DFT results

formula, space group, theory, remark, enthalpy of mixing ΔH_mix from the Fm-3m end members NbC and CoC [meV per atom]
Nb3CoC4, Pm-3m, HSE06 hybrid DFT, doubtful: the cell and its end members may not have kept one structure, 1.720